[r2SCAN meta-GGA] amorphous InGaZnO4 (a-InGaZnO4), Ga atom (bonded to 4 O; 3.85 Å from the defect) at an O vacancy holding one H (charge +1; as H on metal; the missing O was bonded to 3 In and 1 Zn; nearest metals In at 2.1 Å, In at 2.3 Å, In at 2.4 Å, Zn at 2.4 Å and Zn at 3.0 Å) (remark: such values missed their lab check; a learned potential made the glass): ⁷¹Ga quadrupolar coupling constant C_Q = -12.2 MHz, EFG tensor asymmetry = 0.59